We ran DFT-LDA on the Ga-Hg compound GaHg (P2$_1$3) (+1% [001] uniaxial strain) and found that its calculated band gap is 0.0 eV.